DFT results

r2SCAN run on amorphous In-Ga mixed oxide with a molar In-to-Ga ratio of 1:1, In atom (with a share of the trapped electrons; neighbours O at 2.18, 2.20, 2.27 and 2.33 Å; nearest metal Ga at 2.60 Å; 2.45 Å from the defect) at interstitial H (charge -1; as a hydroxyl; nearest metals In at 2.4 Å, Ga at 2.6 Å, In at 2.8 Å, Ga at 3.1 Å and Ga at 3.3 Å) (remark: such values missed their lab check, which had only other elements; a learned potential made the glass; metals trap two of the electrons, and in HSE06 such forms are almost never as stable as charge +1; the sign means little, as η is near 1) finished: quadrupole coupling constant C_Q of ¹¹⁵In = -327 MHz, EFG asymmetry parameter η = 0.90
r2SCAN run on amorphous In-Zn oxide (In:Zn = 1:5), In atom (bonded to 5 O; 3.38 Å from the defect) at an O vacancy holding two H (charge 0; as two H on metals; the missing O was bonded to 4 Zn; nearest metals Zn at 1.9 Å, Zn at 1.9 Å, Zn at 2.3 Å, Zn at 2.4 Å and Zn at 3.1 Å) (remark: such values missed their lab check, which had only other elements; a learned potential made the glass) finished: quadrupole coupling constant C_Q of ¹¹⁵In = -154 MHz, EFG asymmetry parameter η = 0.87